DFT results

cubic SrRhF6 (Fm-3m, cubic) / HSE06 hybrid DFT / calculated direct band gap: 2.34 eV
orthorhombic Ba3ThF10 (Cmcm, orthorhombic) / HSE06 hybrid DFT / calculated direct band gap: 8.79 eV / calculated band gap with SOC: 8.60 eV / calculated min. direct gap (incl. SOC): 8.60 eV
Cs3NaPt2(CN)8·3H2O (C2/c) / HSE06 hybrid DFT / calculated direct band gap: 3.17 eV / calculated band gap with SOC: 2.99 eV / calculated min. direct gap (incl. SOC): 2.99 eV
monoclinic C9H8N2O2S (P21, monoclinic) / HSE06 hybrid DFT / calculated direct band gap: 4.59 eV / calculated band gap with SOC: 4.53 eV
LiSrVF6 (P-31c) / HSE06 hybrid DFT / calculated direct band gap: 3.73 eV
orthorhombic V2SiO5 (Fddd, orthorhombic) / HSE06 hybrid DFT / calculated direct band gap: 3.09 eV
triclinic Cd2Cr3O8 (P-1, triclinic) / r2SCAN+U / calculated direct band gap: 0.57 eV
Rb2LiSbCl6 (Fm-3m) / r2SCAN+rVV10 / calculated direct band gap: 3.65 eV / calculated band gap with SOC: 3.00 eV
monoclinic ordered NbPtIn0.5Al0.5 (Pm, monoclinic) / r2SCAN meta-GGA / calculated direct band gap: 0.51 eV / calculated band gap with SOC: 0.38 eV
Li6OF4 (Cmcm) / r2SCAN meta-GGA / calculated direct band gap: 5.16 eV
triclinic KScGe2Br8 (P-1, triclinic) / HSE06 hybrid DFT / calculated direct band gap: 3.73 eV / calculated band gap with SOC: 3.55 eV
monoclinic LiCu(SO4)(OH) (P21/m, monoclinic) / r2SCAN meta-GGA / calculated direct band gap: 1.64 eV
rhombohedral Sr2Ti7O16 (R-3, rhombohedral) / GW (G0W0 from r2SCAN) / calculated direct band gap: 4.22 eV / Z factor at the valence band edge: 0.73 / quasiparticle renormalization factor Z at the CBM: 0.73 / calculated band gap with SOC: 4.16 eV / calculated min. direct gap (incl. SOC): 4.22 eV
tetragonal Pr4Si2O7Se3 (I41/amd, tetragonal) / HSE06 hybrid DFT (remark: 4f levels left out) / calculated direct band gap: 3.27 eV
orthorhombic EuV2O6(IO3) (Pbcm, orthorhombic) / HSE06 hybrid DFT / calculated direct band gap: 2.71 eV
monoclinic TlAgInCl6 (C2, monoclinic) / HSE06 hybrid DFT / calculated direct band gap: 1.15 eV / calculated band gap with SOC: 1.09 eV
rhombohedral RbLaBe2F8 (R-3, rhombohedral) / HSE06 hybrid DFT / calculated direct band gap: 8.90 eV / calculated band gap with SOC: 8.78 eV
MnIn2GeO6 (R3) / HSE06 hybrid DFT / calculated direct band gap: 2.03 eV
YSeI (Pmmn) / r2SCAN+rVV10 / calculated direct band gap: 2.57 eV / calculated band gap with SOC: 2.36 eV
monoclinic CaLaCrTaO6 (Pc, monoclinic) / r2SCAN+U / calculated direct band gap: 1.59 eV / calculated band gap with SOC: 1.54 eV
triclinic C16H12ClNOS (P-1, triclinic) / r2SCAN+rVV10 / calculated direct band gap: 2.95 eV
triclinic C18H12F4 (P-1, triclinic) / r2SCAN+rVV10 / calculated direct band gap: 1.70 eV
YBO3 (P-1) / r2SCAN meta-GGA / calculated direct band gap: 6.19 eV
PdHfF6 (R-3) / HSE06 hybrid DFT / calculated direct band gap: 4.46 eV